* Ba2CaB2O6 (C2/m), -1% biaxial strain in the (001) plane: AM05 calculated band-gap energy 4.17 eV
* MgHgSe2 (R3m): HSE06@PBE calculated band-gap energy 0.96 eV
* MnFeCo (P3m1), +2.4% uniaxial strain along [11-20], other dimensions held: PBEsol (remark: doubtful) calculated band-gap energy 0.00 eV
* ordered CdSe0.5Te0.5 (P-4m2), -2.4% biaxial strain in the (001) plane, other dimensions held: HSE06@PBE calculated band-gap energy 1.29 eV
* RhAgCuAl (F-43m): LDA calculated band-gap energy 0.00 eV
* AlB5As6 (Amm2): r2SCAN+rVV10 (remark: doubtful: so small a gap may close between the k-points) calculated band-gap energy 0.09 eV
* alpha-LiAlO2 (R-3m): GW (G₀W₀@PBE) calculated band-gap energy 8.94 eV
* HfSnO4 (P-4m2), at 20 GPa: GW (G₀W₀@PBEsol) calculated band-gap energy 3.58 eV
* Pb2HgS3 (P-3m1): LDA (remark: doubtful: the gap is so narrow that the bands may be crossed or inverted) calculated band-gap energy 0.13 eV
* Hf2ZrWC4 (C2/m): vdW-DF-C09 calculated band-gap energy 0.00 eV
* Pb2TiSnO6 (P4/mmm), on the lattice of Ba2TiSnO6: optB88-vdW calculated band-gap energy 1.69 eV
* Li2PNbS6 (R3), -1% uniaxial strain along [1-100]: optB88-vdW calculated band-gap energy 0.62 eV
* Hf2ZrSe6 (P-3m1), -0.8% biaxial strain in the (0001) plane: PBE+D3(BJ) (remark: doubtful: the gap is so narrow that the bands may be crossed or inverted) calculated band-gap energy 0.08 eV
* IrNi7Si8 (Cm), +3% biaxial strain in the (001) plane: PBEsol calculated band-gap energy 0.00 eV
* TiAg2 (I4/mmm), at 9 GPa: r2SCAN+SOC calculated band-gap energy 0.00 eV
* BaAuInAs2 (P3m1), -1.5% uniaxial strain along [0001]: PBEsol calculated band-gap energy 0.00 eV